Computed values

RPBE ΔSCF on r²SCAN+rVV10 geometries predicts that a C atom (in C3H9Si; bonded to 3 H and Si) of reacted SiHMe3 (split into C3H9Si (on Ru) and H (on Ru)) on adsorbate-free Ru (0001) facet (surface coverage 0.99 nm⁻²) (remark: not checked against measurements; other products may be lower) has a core-level C 1s binding-energy shift (relative to C bonded to 3 H and Si in gaseous SiHMe3, after adding the adsorbate-free surface's work function) of -1.40 eV.
HSE06 gives Ga_In with added H near the a-HfO2/a-In2O3 interface (3.1 Å from interface 1 on the amorphous In2O3 side) (remark: one site in one model; the glass itself may hold the carrier; this method missed its lab check) a (+3/+1) charge transition level above the a-In2O3 VBM of 1.46 eV.